Simulation summary

Fe6InSi (space group P-6m2) was studied in GGA-PBEsol, where its mean density of states in a window of roughly ±0.2 eV centred on EF equals 0.588 states/eV per atom, its spin polarisation near the Fermi level equals -26.09 %, its maximum local spin moment equals 2.166 μB, its magnetocrystalline anisotropy energy (positive for an easy axis) equals -0.083 meV/atom, its uniaxial magnetocrystalline anisotropy constant Ku (positive for easy axis) equals -1.102 MJ/m³ and its element-resolved orbital moment for the most magnetic element equals 0.054 μB.
Within WC, TaWCN (space group P3m1) is found to have a mean density of states in a window of roughly ±0.2 eV centred on EF of 0.385 states/eV per atom.
Within r²SCAN+rVV10, LaMn2 (space group Fd-3m) (remark: not the ground state) is found to have a mean density of states in a window of roughly ±0.2 eV centred on EF of 0.984 states/eV per atom, a spin polarisation near the Fermi level of -54.38 % and a maximum local spin moment of 3.690 μB.
Within GGA-PBEsol, HfCo2Ni2Al3 (space group P-4m2) is found to have a mean density of states in a window of roughly ±0.2 eV centred on EF of 0.739 states/eV per atom.